DFT results

At the PBEsol level, the (001) surface of MnP-type NiSi [Pnma] (11.0 Å film) shows a work function of 4.46 eV. In the lab, NiSi (Pnma) shows a work function of 4.82 eV.
At the PBEsol level, the B2NP(11-20) surface [No. 160] (thickness t = 4.3 Å) shows a work function of 5.53 eV.
At the LDA level, a (110) film of LiAl (about 11 Å thick, with Cd for the outermost Li) shows a work function of 4.24 eV.
According to PBEsol, the CuNi3(111) surface [No. 221] (thickness t = 6.0 Å) has a work function of 5.19 eV.